{"compound": "CdAs2", "space_group": "I4122", "system": "Nb substituting for Cd, 1 in 8", "method": "r²SCAN", "net spin moment of the cell [μB]": 1.003, "largest spin moment on one atom [μB]": 0.769}
{"compound": "MnAsSe₄", "system": "point defect Ti_{Mn} in a sheet, x_Ti = 25%", "method": "HISS", "net spin moment of the cell [μB]": 7.998, "largest spin moment on one atom [μB]": 3.533}
{"compound": "α-CaB₂H₈", "space_group": "Fddd", "system": "neutral point defect Caᵢ, cell size N_atoms = 44", "method": "vdW-DF-cx", "net spin moment of the cell [μB]": 0.000, "largest spin moment on one atom [μB]": 0.000}
{"compound": "H₂NiSeO₅", "space_group": "C2/c", "system": "neutral point defect V_{H}, cell size N_atoms = 36", "method": "r²SCAN", "net spin moment of the cell [μB]": 7, "largest spin moment on one atom [μB]": 1.692, "median energy of the optical transitions [eV]": 5.179}
{"compound": "GeF₂", "space_group": "P2₁2₁2₁", "system": "point defect Bi_{Ge}, substitution level 1/8", "method": "r²SCAN+rVV10", "net spin moment of the cell [μB]": 1, "largest spin moment on one atom [μB]": 0.270}
{"compound": "AgTaCl₆", "space_group": "R3̄", "system": "point defect Ni_{Ag}, substitution level 1/4", "method": "r²SCAN", "net spin moment of the cell [μB]": 1, "largest spin moment on one atom [μB]": 1.454}
{"compound": "BaNiSe₂O₈", "space_group": "R3̄", "system": "neutral point defect V_{O} (4-fold site), cell size N_atoms = 36", "method": "GGA-PBEsol", "net spin moment of the cell [μB]": 6, "largest spin moment on one atom [μB]": 1.579}
{"compound": "MnBi₂GeS₆", "space_group": "R3", "system": "neutral point defect Mn_{Bi} (site 2 of 2), cell size N_atoms = 30", "method": "r²SCAN", "remark": "not the ground state; doubtful: the moment doesn't fit the electron count, so bands are partly filled on this k-mesh", "net spin moment of the cell [μB]": 15.12, "largest spin moment on one atom [μB]": 4.327}
{"compound": "K2LiNiF6", "space_group": "Fm-3m", "system": "Rb substituting for K, 1 in 6", "method": "HISS", "net spin moment of the cell [μB]": 3, "largest spin moment on one atom [μB]": 0.859}
{"compound": "elpasolite-type K₂LiFeF₆", "space_group": "Fm3̄m", "system": "neutral point defect V_{Fe}, cell size N_atoms = 40", "method": "TASK", "net spin moment of the cell [μB]": 12, "largest spin moment on one atom [μB]": 3.719}
{"compound": "Cs2US4", "space_group": "I4/mmm", "system": "Ta substituting for U, 1 in 5", "method": "r²SCAN", "remark": "doubtful: the moment doesn't fit the electron count, so bands are partly filled on this k-mesh", "net spin moment of the cell [μB]": 0.504, "largest spin moment on one atom [μB]": 0.046}
{"compound": "Al₂B₄N₃P₃", "space_group": "C222", "system": "neutral point defect V_{N} (next to 2 B), cell size N_atoms = 48", "method": "revTPSS", "remark": "doubtful", "net spin moment of the cell [μB]": 0.000, "largest spin moment on one atom [μB]": 0.000}
{"compound": "MgLa2GeO6", "space_group": "R-3", "system": "Mo substituting for Mg, 1 in 4", "method": "GGA-PBEsol", "net spin moment of the cell [μB]": 2, "largest spin moment on one atom [μB]": 1.118}
{"compound": "Ga₅Al₃As₈", "space_group": "R3m", "system": "point defect Pb_{Al} (site 2 of 3), substitution level 1/9", "method": "r²SCAN", "remark": "doubtful", "net spin moment of the cell [μB]": 0.265, "largest spin moment on one atom [μB]": 0.031}
{"compound": "cubic AlP", "system": "point defect Br_{P}, x_Br = 6.25%", "method": "GGA-PBEsol", "remark": "doubtful", "net spin moment of the cell [μB]": 0.190, "largest spin moment on one atom [μB]": 0.005}
{"compound": "akimotoite (MgSiO₃)", "space_group": "R3̄", "system": "point defect Re_{Mg}, substitution level 1/14", "method": "AK13", "net spin moment of the cell [μB]": 0.996}
{"compound": "LiNbO3-type ZnTiO₃", "system": "point defect Mg_{Ti}, x_Mg = 12.5%", "method": "vdW-DF-C09", "remark": "doubtful: the moment doesn't fit the electron count, so bands are partly filled on this k-mesh", "net spin moment of the cell [μB]": 1.89, "largest spin moment on one atom [μB]": 0.151}
{"compound": "K₂BaMo₂O₈", "space_group": "R3̄m", "system": "neutral point defect Ba_{K}, cell size N_atoms = 26", "method": "r²SCAN", "net spin moment of the cell [μB]": 1, "largest spin moment on one atom [μB]": 0.396}
{"compound": "CoPt₃Ni₄", "space_group": "P4/mmm", "system": "point defect Mn_{Pt} (site 2 of 2), x_Mn = 8.33%", "method": "r²SCAN+rVV10", "remark": "doubtful: the cell may not be fully relaxed", "net spin moment of the cell [μB]": 29.26}
{"compound": "PNF₂", "space_group": "Cmc2₁", "system": "point defect Mo_{P}, substitution level 1/8", "method": "r²SCAN+D3(BJ)", "net spin moment of the cell [μB]": 1}
{"compound": "M-type LuTaO₄", "space_group": "C2/c", "system": "point defect Mn_{Lu}, substitution level 1/4", "method": "r²SCAN", "net spin moment of the cell [μB]": 4, "largest spin moment on one atom [μB]": 3.473}
{"compound": "BaHf₂O₅", "space_group": "C2/m", "system": "point defect H_{O} (site 5 of 8), substitution level 1/30", "method": "r²SCAN", "remark": "doubtful", "net spin moment of the cell [μB]": 0.333, "largest spin moment on one atom [μB]": 0.035}
{"compound": "α-AgGaO2", "space_group": "R-3m", "system": "Cr substituting for Ga, 14.3% Cr", "method": "AM05", "net spin moment of the cell [μB]": 3, "largest spin moment on one atom [μB]": 2.722}
{"compound": "stannite Cu₂ZnGeS₄", "space_group": "I4̄2m", "system": "point defect Ti_{Cu}, substitution level 1/10", "method": "r²SCAN", "remark": "doubtful: the moment doesn't fit the electron count, so bands are partly filled on this k-mesh", "net spin moment of the cell [μB]": 1.963, "largest spin moment on one atom [μB]": 1.263}
{"compound": "3R-GaSe", "system": "point defect Ir_{Ga} (site 2 of 2), substitution level 1/14", "method": "v2-sregTM", "net spin moment of the cell [μB]": 2, "largest spin moment on one atom [μB]": 0.998}
{"compound": "CdGeTeO₆", "space_group": "P312", "system": "point defect N_{O}, substitution level 1/18", "method": "GGA-PBEsol", "net spin moment of the cell [μB]": 1, "largest spin moment on one atom [μB]": 0.677}
{"compound": "CdSiP2", "space_group": "I-42d", "system": "Gd substituting for Cd, 1 in 8", "method": "GGA-PBEsol", "remark": "doubtful", "net spin moment of the cell [μB]": 7.325, "largest spin moment on one atom [μB]": 6.922}
{"compound": "Ga₂SeTe₂", "space_group": "Cc", "system": "point defect P_{Se}, substitution level 1/6", "method": "GGA-PBEsol", "net spin moment of the cell [μB]": 0.976, "largest spin moment on one atom [μB]": 0.365}
{"compound": "SrO2", "space_group": "Cmcm", "system": "Lu substituting for Sr, 1 in 12", "method": "r²SCAN", "net spin moment of the cell [μB]": 1, "largest spin moment on one atom [μB]": 0.488}
{"compound": "cubic double perovskite Cs₂KInCl₆", "system": "point defect Pb_{In}, substitution level 1/4", "method": "r²SCAN", "net spin moment of the cell [μB]": 1, "largest spin moment on one atom [μB]": 0.237}
{"compound": "Ag₂PbSnCl₆", "space_group": "R3", "system": "point defect Zn_{Ag} (site 2 of 2), x_Zn = 25%", "method": "GGA-PBEsol", "remark": "doubtful", "net spin moment of the cell [μB]": 0.332, "largest spin moment on one atom [μB]": 0.058}
{"compound": "gillardite (H₆Cu₃NiO₆Cl₂)", "system": "neutral point defect V_{O}, cell size N_atoms = 36", "method": "r²SCAN+rVV10", "net spin moment of the cell [μB]": 8, "largest spin moment on one atom [μB]": 1.693}